PBEsol gives Bi1 Li2 Sn1 (space group P4/mmm) a total magnetic moment per atom of 0.00 μB/atom.
the learned potential PET-MAD, at its own relaxed structure and not DFT's gives H6 Mg2 Pt1 (space group Fm-3m) a volume from machine-learning force field relaxation without DFT refinement of 8.59 Å^3/atom, a ML-potential formation energy at its own relaxed geometry of -0.090 eV/atom and an energy above hull (E_hull) from relaxation with only a machine learning interatomic potential of 206 meV per atom.
PBEsol predicts that C2 Co1 Sc1 (space group P4/nmm) has an intrinsic resistivity at 300 K of 12.5 micro-ohm cm.
r²SCAN predicts that RbSbSiO5 (space group Pna21) has a ΔHf of -2.29 eV/atom.
phonons alone in r2SCAN, at 300 K predicts that Rh2 Si2 Th1 (space group I4/mmm) has an electron mean free path λ at 300 K (r2SCAN) of 7.9 nm.
DD-r2SCANH with spin-orbit coupling predicts that Zn2Al3Sb3Se2 (space group Imm2) has a theoretical electronic band gap of 1.69 eV.
r2SCAN, averaged at 300 K gives Pb3V2O8 (space group R-3m) a ⟨mh*⟩ of 1.96 m₀.
r2SCAN+rVV10 predicts that infinite-layer SrFeO2 (space group P4/mmm) has a mass density of 5.37 g/cm^3 and an energy of cohesion of 5.43 eV/atom.
r2SCAN+rVV10 predicts that As1 Ge1 Li1 Te3 (space group P3m1) has a ΔHf of -0.27 eV/atom.
r2SCAN+rVV10, for the best-conducting or the mean polarisation predicts that Hf4 N5 Ti1 (space group R-3m) has a lowest plasmon energy (best-conducting or mean polarization) of 3.42 eV.
r2SCAN+rVV10 with independent particles and HSE06's gap predicts that P4 Si2 W1 (space group P63/mmc) has a high-frequency dielectric constant ε∞ in the independent-particle approximation of 13.62, a polarization anisotropy of the absorption onset of 1.17 eV, a photovoltaic efficiency limit for an absorber thickness of 500 nm of 25.0 % and an α(589 nm) of 10.27 per μm.
PBEsol predicts that Ge1 Li2 Zn2 (space group I41/amd) has a square-wire resistivity ρ (w = 8 nm, T = 300 K) of 44.8 micro-ohm cm.
PBEsol predicts that Pd2AgH2 (space group I4/mmm) has a volume of 10.1 Å^3/atom.
r2SCAN+rVV10 predicts that K2 Se3 (space group Cmc21) has a lowest zone-centre optical mode frequency of 53 cm⁻¹ and a maximum zone-center phonon frequency with LO-TO splitting of 252 cm⁻¹.
r²SCAN predicts that B2 C6 Sr1 (space group P6/mmm) has a ΔHf of -0.23 eV/atom.
r²SCAN predicts that La1 Mg1 Pb1 (space group I4/mmm) has a mass density of 6.86 g/cm^3, an energy relative to competing phases of -59 meV per atom and an electronic DOS g(EF) of 0.44 per eV per atom.
HSE06 predicts that half-Heusler LiCdP (space group F-43m) has a volume of 18.8 Å^3/atom.
PBE, from the Fermi surface predicts that Ir1 N1 Ti3 (space group I4/mcm) has a mean plasma energy ħω_p of 3.42 eV.
rev-vdW-DF2 gives SnI2·3H2O (space group C2) a volume of 18.9 Å^3/atom.
r²SCAN predicts that Sr2Mn2SbAsF2 (space group P4mm) has a ΔHf of -2.14 eV/atom.
r²SCAN predicts that Li2 N2 O1 Ti2 (space group R3m) has a ΔHf of -1.80 eV/atom.
r²SCAN gives Ni16 P6 Ru4 Ti3 (space group I4mm) a mass density of 8.10 g/cm^3, an energy relative to competing phases of -2 meV per atom, an energy of cohesion of 5.18 eV/atom and an electronic DOS g(EF) of 0.57 per eV per atom.
r2SCAN+rVV10, from the optical spectrum gives Na2CaHg (space group Pmmn) a Drude plasma energy ħω_p of 4.04 eV.
DD-r2SCANH with spin-orbit coupling gives Ac1 Br2 Cl1 (space group Cmcm) an excess of the smallest direct bandgap over the fundamental bandgap at the DD-r2SCANH level of 0.21 eV.